Calculated properties

tetragonal Ba3LaMg4(110) surface (P4/mmm), film thickness 11.7 Å
functional: r2SCAN+D3(BJ)-ATM
DOS within ~0.2 eV of EF: 1.100 states/eV per atom

hexagonal CuLaMg(10-10) surface (P-62m), film thickness 6.6 Å
functional: EV93
DOS within ~0.2 eV of EF: 0.877 states/eV per atom

tetragonal Al4As3P (P-4m2), point defect Cd_Al (next to 4 As), 1/16 substitution
functional: r2SCAN meta-GGA
a: 3.975 Å
lattice constant c: 11.41 Å
doped-site bond distance d_avg, averaged over the 4 nearest neighbours: 2.614 Å
ΔV/V (per-atom volumes): 1.175 %

tetragonal Ag12Ga3Sn (P4/mmm), point defect Pb_Ga (site 2 of 2), 1/6 substitution
functional: GGA-PBEsol
remark: doubtful
substitutional energy: 0.69 eV

tetragonal Al3CuNi3Pt (P4mm), point defect Ag_Pt, 1/4 substitution
functional: r2SCAN meta-GGA
DOS within ~0.4 eV of EF: 0.400 states/eV per atom

TiMo3S7Te (P3m1)
functional: rVV10
DOS within ~0.4 eV of EF: 0.253 states/eV per atom
spin polarisation in the vicinity of the Fermi level: 19.53 %
maximum site-projected spin moment: 0.417 μB

Ni2CuAl3 (P4/mmm)
functional: rev-vdW-DF2
remark: doubtful: it includes the strain energy of another functional's geometry
ΔEf: -0.53 eV per atom

monoclinic Mo4S10Ta (Cm), 2D sheet, 1L
functional: r2SCAN+SOC
DOS within ~0.2 eV of EF: 0.200 states/eV per atom

orthorhombic AlCo5MoTa (Amm2), neutral point defect Al_Co (site 3 of 3), 32-atom supercell, elemental reference states
functional: PET-OMat-S (machine-learned potential)
ΔEf: 0.10 eV

tetragonal Ga2Ir2La (I4/mmm), point defect Ge_Ga, 1/10 substitution
functional: PET-MAD-S 1.6 (machine-learned potential)
substitutional energy: -0.27 eV

InAuNiSn (P3m1), neutral Ni vacancy (next to 2 Au and 6 Sn), 36-atom cell, from the pure elements
functional: GAM
remark: doubtful: it includes the strain energy of another functional's geometry
ΔEf: 0.67 eV

orthorhombic N2Ti2WZr(010) surface (Amm2), film thickness 10.4 Å
functional: GGA-PBEsol
work function Φ: 3.57 eV

orthorhombic F4LiV (Cmmm)
functional: GGA-PBEsol
a: 6.384 Å
b-axis length: 6.646 Å
lattice constant c: 3.059 Å

HfTe6Ti2, vanadium substitutional on titanium in a sheet, 1/8 substitution
functional: r2SCAN meta-GGA
work function Φ: 5.14 eV

Cl2O2Os, neutral point defect Cl_Os in a sheet, 20-atom supercell, elemental reference states
functional: HSE06 hybrid DFT
remark: doubtful: it includes the strain energy of another functional's geometry
ΔEf: 10.44 eV

trigonal C4Mo2SiZr(11-20) surface (P3m1), film thickness 6.8 Å
functional: HSE06 hybrid DFT
remark: doubtful
theoretical VBM–CBM gap: 0.25 eV

C49 titanium disilicide (Cmcm), point defect Mo_Ti, doped with 10% molybdenum
functional: MS-PBEl
DOS within ~0.4 eV of EF: 0.331 states/eV per atom

monoclinic Au2Bi2InSb (Cm)
functional: HSE06 hybrid DFT
theoretical VBM–CBM gap: 0.00 eV

trigonal KP2RbZn2(11-20) surface (P-3m1), film thickness 6.1 Å
functional: GGA-PBEsol
surface energy γ: 0.57 J m-2

tetragonal CSi6 (I-4m2)
functional: r2SCAN meta-GGA
DOS within ~0.4 eV of EF: 0.036 states/eV per atom

tetragonal AlNb2Ru3(110) surface (P4/mmm), film thickness 8.8 Å
functional: MACE-MPA-0 (machine-learned potential)
surface energy γ: 1.97 J m-2

tetragonal Al2NiRu2 (I4mm), neutral point defect V_Al (8-fold site), periodic cell with 25 atoms
functional: HSEsol
DOS within ~0.4 eV of EF: 0.704 states/eV per atom

monoclinic CrNb2Sb5Ti8 (C2), point defect Bi_Sb (next to 2 Nb and 8 Ti), 1/10 substitution
functional: HSE06 hybrid DFT
substitutional energy: 1.08 eV

orthorhombic VOBr2 (vanadium(IV) oxybromide) (Immm), 2D sheet, 3 layers thick
functional: r2SCAN+rVV10
theoretical VBM–CBM gap: 0.16 eV

trigonal SrTa2O6 (strontium metatantalate) (P-31m), (10-11) surface, film thickness 10.4 Å
functional: TM
remark: doubtful: it includes the strain energy of another functional's geometry
surface energy γ: 0.78 J m-2

tetragonal MnPdSi2Y(100) surface (I-4m2), film thickness 4.0 Å
functional: GGA-PBEsol
remark: doubtful
spin polarisation in the vicinity of the Fermi level: -24.44 %

tetragonal ClCs2I5Nb (I4mm), point defect Te_Cl, 1/4 substitution
functional: r2SCAN meta-GGA
substitutional energy: 1.58 eV

TaV2N (C2/m)
functional: GGA-PBEsol
atomic volume: 12.1 Å³/atom

monoclinic AlGa4N3P2(100) surface (C2), film thickness 7.7 Å
functional: HSE06 hybrid DFT
remark: doubtful: the cells may differ in a second way, such as a distortion that only some of them made, so their differences needn't come from the stated change
theoretical minimum vertical band gap: 1.623 eV

cubic MgRhZnZr (F-43m)
functional: r2SCAN-L
DOS within ~0.2 eV of EF: 0.691 states/eV per atom
average electron speed at the Fermi level: 4.173 10⁵ m/s

trigonal BaO6Ru2(11-20) surface (P-31m), film thickness 5.3 Å
functional: HSE06 hybrid DFT
remark: doubtful: this k-mesh is coarse for a metal
CBM depth below vacuum: 4.88 eV

tetragonal Br2Cl4OsRb2(100) surface (I4/mmm), film thickness 10.7 Å
functional: r2SCAN meta-GGA
maximum site-projected spin moment: 1.580 μB